Calculated properties

| compound | space group | case | method | ΔHf [eV per atom] |
|---|---|---|---|---|
| SnY5Te5 | C2/m, monoclinic | - | r²SCAN+rVV10 | -1.6 |
| CuHf3O | Cmcm, orthorhombic | - | r2SCAN | -1.2 |
| ZrY4N5 | C2/m, monoclinic | - | r2SCAN | -2.0 |
| LaRb4Sb3O8 | P3m1, trigonal | treated as non-magnetic | r2SCAN | -2.0 |
| Lu2Se2S | Fddd, orthorhombic | - | rev-vdW-DF2 | -1.9 |
| MoW7Sr24O48 | P-1, triclinic | - | r²SCANh | -3.0 |
| BeCdS2 | I-42d, tetragonal | - | r2SCAN | -1.0 |
| La4K5Si4O16F | I-4, tetragonal | - | r2SCAN | -3.2 |